Computed values

## Co1 N2 Ti4 Zn1 (Amm2), +2.4% (010) biaxial strain, out-of-plane dimension fixed
DFT (r2SCAN) results
DOS near E<sub>F</sub> (about ±0.2 eV): 0.596 states/eV per atom
strain energy: 19.04 meV atom⁻¹
average in-plane stress (σ<sub>xx</sub> + σ<sub>yy</sub>)/2 (tensile > 0): 9.961 GPa

## Pt1 Rh1 V1 W1 (Pmmm)
DFT (r2SCAN) results
remark: without LO-TO splitting
highest phonon wavenumber at q = 0 (without LO–TO splitting): 236 1/cm

## Ru1 Si2 V5 (P-4m2)
r²SCAN+SOC results
average volume per atom: 12.7 Å^3/atom

## YScV2O8 (I-4m2)
DFT (PBEsol) results
transverse wave speed c<sub>T</sub> in a polycrystalline solid: 3.583 km/s
θ<sub>D</sub> from elastic constants: 517.4 K

## Cu4Ni2Sn3Sb3 (R32), +1% biaxial strain in the (11-20) plane
DFT (LDA) results
DOS near E<sub>F</sub> (about ±0.4 eV): 0.398 states/eV per atom
strain energy: 1.978 meV atom⁻¹
average in-plane stress (σ<sub>xx</sub> + σ<sub>yy</sub>)/2 (tensile > 0): 1.577 GPa

## MoW3S4Se4 (P1)
r²SCAN+D3(BJ) results
frequency of the highest optical mode at Γ in the computed cell: 427.2 1/cm
MoSSe–WSSe mixing energy (Cm endmembers as reference): -1.771 meV atom⁻¹

## Be1 P4 Si2 Zn1 (I-4)
DFT (r2SCAN) results
a: 5.242 Å
unit cell dimension c: 10.36 Å
ρ: 2.969 g cm⁻³
avg. NN distance r<sub>NN</sub>: 2.229 Å

## Cu4 Pt1 Ta1 (F-43m)
DFT (PBEsol) results
softest optical mode frequency at q = 0 (negative if unstable): 100.5 1/cm

## Sr2NCl (R-3m)
hybrid DFT (HSE06) results
remark: doubtful: it includes the strain energy of another functional's geometry
formation energy per atom: -1.49 eV atom⁻¹

## TiZrSnC (P-6m2)
DFT (PBEsol) results
elastic stiffness constant C<sub>33</sub>: 260.9 GPa
elastic stiffness constant C<sub>44</sub>: 100.7 GPa
polycrystalline Poisson's ratio ν (Hill average): 0.228
polycrystalline longitudinal elastic wave velocity v<sub>l</sub>: 6.195 km/s
transverse wave speed c<sub>T</sub> in a polycrystalline solid: 3.676 km/s
θ<sub>D</sub> from elastic constants: 480.3 K

## Cs1 Cu1 Se1 (Cmcm)
PBE0+SOC results
remark: without LO-TO splitting
highest phonon wavenumber at q = 0 (without LO–TO splitting): 326 1/cm

## As1 Ba1 Ga1 (P3m1)
DFT (r2SCAN) results
m<sub>e</sub>*: 0.33 m₀

## B6 C1 (R-3m)
DFT (PBEsol) results
DOS near E<sub>F</sub> (about ±0.4 eV): 0.157 states/eV per atom

## B1 Ga1 Ta2 (P6<sub>3</sub>/mmc)
DFT (r2SCAN) results
a: 3.183 Å
unit cell dimension c: 13.52 Å
ρ: 12.38 g cm⁻³
avg. NN distance r<sub>NN</sub>: 2.371 Å

## Ca6 Hf1 S8 (Fm-3m)
PET-OMat-S (machine-learned potential) results
formation energy per atom: -2.05 eV atom⁻¹

## Si1 Ta1 Ti1 (I4/mmm)
PET-OMat-S (machine-learned potential) results
average volume per atom: 15.7 Å^3/atom